At the r2SCAN level, Ba₂SbTe in #12 shows a crystallographic density D_x of 5.16 g/cm3, a signed distance to the hull of all other phases (positive above) of 37 meV/atom and a cohesive energy per atom of 3.86 eV per atom.